Within GGA-PBEsol, the (100) surface of theta-Al2Cu (I4/mcm) (9.0 Å film) is found to have a surface energy of 1.54 J/m2.
Sn substituting for As (site 2 of 2) in TiP-type ZrAs (P63/mmc) (1 in 16) was studied in r²SCAN, where its density of states within about 0.4 eV of the Fermi level equals 0.351 states/eV per atom.
Within GGA-PBEsol, a film with its surfaces parallel to the (111) planes of Cd (approximately 13 Å thick, with Ge on the outermost Cd sites) (remark: doubtful) is found to have a density of states within about 0.2 eV of the Fermi level of 0.348 states/eV per atom.
Within PET-OMat-S (machine-learned potential), the point defect Feᵢ⁰ in AgFeGa₄Se₈ (C2) (28-atom supercell, referenced to the pure elements) is found to have a formation energy of 0.10 eV.
The point defect Cuᵢ⁰ in Ag₁₀SbPS₈ (Cm) (40-atom supercell, referenced to the pure elements) was studied in r²SCAN, where its formation energy equals 1.06 eV.
The point defect Va_Ti⁰ (next to 6 N) in Ti₃CN₂ (P-3m1) (24 atoms/cell) was studied in GGA-PBE, where its density of states within about 0.4 eV of the Fermi level equals 0.247 states/eV per atom.
Within PW91, the (11-20) surface plane of PdAuAl₄ (R-3m) (slab thickness = 8.5 Å) is found to have a density of states within about 0.2 eV of the Fermi level of 0.439 states/eV per atom.
Within r²SCAN, the (001) surface plane of LiNiO₂ (I4₁/amd) (slab thickness = 6.2 Å) is found to have a density of states within about 0.2 eV of the Fermi level of 0.493 states/eV per atom.
A sheet of NbS2Cl2 (C2/m) (2 layers) was studied in DFT-LDA, where its ionization energy equals 5.73 eV.
A film with its surfaces parallel to the (110) planes of CuInAl (approximately 9 Å thick) was studied in DFT-LDA, where its work function equals 4.61 eV.
Within r²SCAN, a free-standing 2D crystal of Sb₂SeTe₂ (Pm) (1L) (remark: doubtful) is found to have an ionization energy of 5.22 eV.
The (110) surface of FeCu3 (P4/mmm) (5.4 Å film) was studied in GGA-PBE, where its density of states within about 0.2 eV of the Fermi level equals 0.763 states/eV per atom, its spin polarisation near the Fermi level equals -53.00 % and its largest spin moment on one atom equals 2.924 μB.
I substituting for Se in Pd2Te2SeS (Pm) (1 in 4) was studied in GGA-PBE, where its substitution energy equals 0.48 eV.
Within GGA-PBEsol, ordered In₀.₄Ga₀.₆As (C2) is found to have a shear modulus (Hill average) of 33.69 GPa, a Young's modulus (Hill average) of 85.50 GPa, a Poisson's ratio (Hill average) of 0.269, a Vickers hardness (empirical estimate) of 5.088 GPa, a longitudinal speed of sound in a polycrystal of 4.433 km/s and a transverse speed of sound in a polycrystal of 2.493 km/s.
Within GGA-PBEsol, the point defect Va_Ge⁰ (next to 4 Si) in ordered Si₀.₅Ge₀.₅ (R3m) (32-atom supercell, Ge-rich conditions) (remark: doubtful: it includes the strain energy of another functional's geometry) is found to have a formation energy of 3.23 eV.
Within optB88-vdW, the point defect Ge_Si (site 1 of 4) in ZrTi₂PtSi₄ (Pm) (1 of 16 replaced) (remark: doubtful: it includes the strain energy of another functional's geometry) is found to have a substitution energy of 0.54 eV.
Within GGA-PBE, a film with its surfaces parallel to the (110) planes of CoFe (approximately 12 Å thick, with Ti on the outermost Fe sites) is found to have a mean distance to the nearest neighbour of 2.433 Å, a height between the outermost atoms of 10.53 Å and a distance from a replaced site to the nearest atom of the rest of the film of 2.493 Å.
Within DFT-LDA, TiGeSi (F222) is found to have a density of states within about 0.4 eV of the Fermi level of 0.385 states/eV per atom.
Within PET-MAD-S 1.6 (machine-learned potential), ordered K₀.₂₅Rb₀.₇₅Bi₂ (P-4m2) is found to have a bulk modulus of 29 GPa.
The point defect Va_S⁰ in Ba₂Li₂CS (P-6m2) (24-atom supercell, referenced to the pure elements) was studied in PET-OMat-S (machine-learned potential), where its formation energy equals 4.49 eV.
Within r²SCAN, Ta₂NbCN₂ (Amm2) (remark: doubtful: the average over energy may be far from the value at the Fermi level itself, and can even change the other way) is found to have a density of states within about 0.4 eV of the Fermi level of 0.224 states/eV per atom.
The point defect Mn_Sn⁰ in MnTi₂SnO₆ (R3) (40 atoms/cell) was studied in GGA-PBEsol, where its mean outward shift of the defect site's first shell of neighbours equals -0.155 Å and its largest shift of a host atom equals 0.294 Å.
Within RPBE, the point defect Cuᵢ⁰ in ordered Si₀.₇₅Ge₀.₂₅ (P-4m2) (32-atom supercell, Si-rich conditions) is found to have a formation energy of 1.63 eV.
Within LAK, In₃P₂As (P-3m1) is found to have a density of states within about 0.4 eV of the Fermi level of 0.393 states/eV per atom.